Simulation summary

- CuNpSe2 [P21/c]: r2SCAN m(Np) 3.75 Bohr magnetons
- AcMoN3 [C2/c]: r2SCAN cell volume per atom 17 A^3/atom
- K3La2TbSe6 [C2/m]: r²SCAN+rVV10 electron effective mass along b 0.58 m₀, electron effective mass along a direction 4° from [100] 0.59 m₀, electron effective mass in a direction tilted 4 degrees from the perpendicular to the ab plane 0.70 m₀
- ZnAu<sub>2</sub>Pd<sub>3</sub> [Cmmm, orthorhombic]: r2SCAN Drude plasma energy ħΩ_p 5.48 eV, RMS Fermi velocity 9.75 ×10⁵ m/s, product of electrical resistivity ρ and carrier mean free path λ 16.3 ×10⁻¹⁶ Ω m², smallest principal plasma frequency 5.01 eV, ħω_p (max) 5.95 eV, resistivity–mean free path product along the best axis 13.3 ×10⁻¹⁶ Ω m²
- Au<sub>2</sub>Cs<sub>6</sub>BrCl<sub>3</sub> [C2/m, monoclinic]: r²SCAN+rVV10 shifted to the HSE06 gap direct absorption edge (α = 1 μm⁻¹) 3.95 eV, calculated blueshift of the absorption onset from the bandgap 0.21 eV, direct absorption edge (α = 10 μm⁻¹) 3.99 eV, linear absorption coefficient (direct transitions, 589 nm) 0.00 per μm, ideal solar cell efficiency for a 0.5 μm thick absorber with direct absorption only 0.1 %
- C<sub>4</sub>H<sub>5</sub>N<sub>9</sub>Zn [P2<sub>1</sub>/c, monoclinic]: r²SCAN+rVV10 electron effective mass along b 5.6 m₀, electron effective mass along a direction 3° from [100] 6.6 m₀, electron effective mass in a direction tilted 3 degrees from the perpendicular to the ab plane 8.0 m₀
- Sr2MnMoO6 [I4/m]: r²SCAN+U site-averaged Mn spin moment (incl. induced contributions) 4 Bohr magnetons, site-averaged Mo spin moment (incl. induced contributions) 1 Bohr magnetons
- BiYO<sub>3</sub> [Pnma, orthorhombic]: r2SCAN mean atoms-in-molecules (AIM) charge on Y 2.24 e, mean atoms-in-molecules (AIM) charge on Bi 1.83 e, mean atoms-in-molecules (AIM) charge on O -1.36 e